Calculated properties

When In on Si's site near the interface of amorphous SiO2 on amorphous InGaZnO4 (model 2) (at a depth of 0.3 Å in amorphous SiO2 from interface 1, 4-fold coordinated by O) is calculated with HSE06 (remark: one site in one model; this method missed its lab check), the isotropic 17O hyperfine splitting constant of the atom bearing the most spin density, in the 0 charge state is -48.1 MHz.

We ran HSE06 on a near-interface interstitial O atom in the Al2O3-on-GaN(0001) stack (depth 3.8 Å in a-Al2O3 from interface 1 (Ga-face GaN (0001) against Al2O3), coordinated by 2 Al and 1 O at q = 0, by 3 Al at q = -2) (remark: one site in one model; this method missed its lab check) and found that its isotropic 17O hyperfine splitting constant of the atom bearing the most spin density, in the -1 charge state is -84.4 MHz.

When near-interfacial O_i defect in an a-HfO2/a-InGaZn4O7 stack (a-InGaZn4O7, distance to interface 2 = 5.1 Å, q = 0: bonds to 2 Ga + 2 Zn, q = -2: bonds to 2 Ga + 2 Zn) is calculated with HSE06 (remark: one site in one model; the defect moves or rebonds away from this site; this method missed its lab check), the isotropic 17O hyperfine splitting constant of the atom bearing the most spin density, in the -1 charge state is -67.2 MHz.

We ran HSE06 on In-on-Hf substitutional defect near the amorphous HfO2/amorphous InGa3Zn2O8 heterointerface (at a depth of 0.4 Å in amorphous HfO2 from interface 1, 6-fold coordinated by O) (remark: one site in one model; this method missed its lab check) and found that its isotropic 17O hyperfine splitting constant of the atom bearing the most spin density, in the 0 charge state is -58.9 MHz.

When interstitial O near the interface of Al2SiO5 on GaN(0001) (3.1 Å into the amorphous Al2SiO5 from interface 2, the N face, (000-1), of GaN against Al2SiO5, bonded to 1 Al + 1 O at charge +1, bonded to 1 Al + 1 Si at charge -2) is calculated with HSE06 (remark: one site in one model; the defect moves or rebonds away from this site; this method missed its lab check), the isotropic 17O hyperfine splitting constant of the atom bearing the most spin density, in the -1 charge state is -45.0 MHz.

We ran HSE06 on a Si dangling bond with C, C, N back bonds plus an extra O, near the interface of nitrided SiO2 and 4H-SiC(11-20) (0.7 Å into the 4H-SiC from interface 2) (remark: one site in one model; this method missed its lab check) and found that its isotropic 17O hyperfine splitting constant of the atom bearing the most spin density, in the 0 charge state is -34.9 MHz.

We ran HSE06 on near-interfacial H_i defect in an a-La2O3/a-HfO2 stack (0.7 Å inside a-La2O3 from interface 1, coordinated by 1 O (q = +1) or by 1 Hf and 2 La (q = -1)) (remark: one site in one model; this method missed its lab check) and found that its isotropic 17O hyperfine splitting constant of the atom bearing the most spin density, in the 0 charge state is -106.8 MHz.